Calculations on a surface Al atom (bonded to 9 Al, and to F of the adsorbate; 0.2 Å above the adsorbate-free surface's top heavy atom; one of 2 alike) beside the adsorbed product of the step WF5* → WF4* + F* (earlier: WF6 dissociates at its bond to F) on bare Al(111) (coverage 0.91 per nm²) with r²SCAN ΔSCF on r²SCAN+rVV10 geometries (remark: its lab check passed, but had no case like this; not fully relaxed in its magnetic state; may be in another magnetic state; the product may have lower forms) yield a core-level Al 2p3/2 binding energy (from the Fermi level, calibrated to one measured line) of 73.24 eV, a core-level Al 2p3/2 binding-energy shift (relative to the substrate's own line) of 0.59 eV, an initial-state part of the Al 2p3/2 shift (relative to the substrate's own line) of 0.54 eV and a final-state (screening) part of the Al 2p3/2 shift (relative to the substrate's own line) of 0.05 eV.

With r²SCAN ΔSCF on r²SCAN+rVV10 geometries, we obtain for a surface Al atom (bonded to 5 O, and to O of the adsorbate; 1.6 Å below the adsorbate-free surface's top heavy atom; one of 2 alike) beside reacted acetylacetone (enol) (split into C5H7O2 (on Al) and H (on O)) on α-Al2O3(1-102) after hydroxylation, with 4.1 OH/nm² in terminal and 4.1 OH/nm² in bridging positions (at a coverage of 0.82/nm²) (remark: its calibration, in a metal, may not carry over; other products may be lower) a core-level Al 2p3/2 binding energy (from the vacuum level of the adsorbate-free surface, calibrated to one measured line) of 79.49 eV.